DFT results

Crystal  Space group  Case  Functional  Remark  Result
MoCrAl  I4mm  -  LAK  -  density of states within about 0.2 eV of the Fermi energy 0.761 states/eV per atom; average Fermi velocity 3.340 10⁵ m/s
Mn2PBr  R-3m  -  GGA-PBE  not the ground state  density of states within about 0.2 eV of the Fermi energy 0.615 states/eV per atom; average Fermi velocity 2.610 10⁵ m/s; electron spin polarization in an energy window around EF -20.16 %; largest atomic spin magnetic moment 2.737 μ_B
W2CuPt  Pmm2  -  r²SCAN  -  density of states within about 0.2 eV of the Fermi energy 0.482 states/eV per atom; average Fermi velocity 4.354 10⁵ m/s
ordered CuTe0.5Se0.5  P-6m2  -  r²SCAN  -  density of states within about 0.2 eV of the Fermi energy 0.568 states/eV per atom; average Fermi velocity 6.138 10⁵ m/s
HfTiGe2  Cmmm  -  optB86b-vdW  -  density of states within about 0.2 eV of the Fermi energy 0.471 states/eV per atom
PbSi3C2Ge2  Cmm2  uniaxial ε_[001] = -3%, ε⊥ = 0  r²SCAN  -  density of states within about 0.2 eV of the Fermi energy 0.244 states/eV per atom; ΔE vs. the undeformed cell 7.922 meV per atom; uniaxial stress (tension positive) -5.205 GPa
ZrFeH2  Cmmm  -  GGA-PBE  -  density of states within about 0.2 eV of the Fermi energy 0.606 states/eV per atom; electron spin polarization in an energy window around EF -13.72 %; largest atomic spin magnetic moment 0.505 μ_B
Ta3NbC4  Pmm2  +1% uniaxial strain along [001]  r²SCAN  -  density of states within about 0.2 eV of the Fermi energy 0.810 states/eV per atom
Mn2AlNbS6  R3  -  LAK  -  density of states within about 0.2 eV of the Fermi energy 0.549 states/eV per atom; electron spin polarization in an energy window around EF 44.55 %; largest atomic spin magnetic moment 4.197 μ_B
ordered Hf0.5Ti0.5Si  Pmn2_1  -  GGA-PBEsol  -  density of states within about 0.2 eV of the Fermi energy 0.270 states/eV per atom
VCl3  R-3  pressure: 2 GPa  LDA  -  density of states within about 0.2 eV of the Fermi energy 0.866 states/eV per atom; electron spin polarization in an energy window around EF 100 %; largest atomic spin magnetic moment 1.653 μ_B
ordered Sn0.375Si0.625  R3m  -  LDA  doubtful  density of states within about 0.2 eV of the Fermi energy 0.029 states/eV per atom
AuPdPtSn  F-43m  cell parameters taken from AuCuPtSn  GGA-PBE  -  density of states within about 0.2 eV of the Fermi energy 0.398 states/eV per atom; average Fermi velocity 9.368 10⁵ m/s
Pt3Cd3Ga2  Pmm2  -0.8% strain applied along the [001] axis  r²SCAN+rVV10  -  density of states within about 0.2 eV of the Fermi energy 0.315 states/eV per atom
WTi3  R-3m  -  GGA-PBEsol  -  density of states within about 0.2 eV of the Fermi energy 1.736 states/eV per atom; average Fermi velocity 2.907 10⁵ m/s
SnSTe  -  sheet  GGA-PBE  -  density of states within about 0.2 eV of the Fermi energy 0.204 states/eV per atom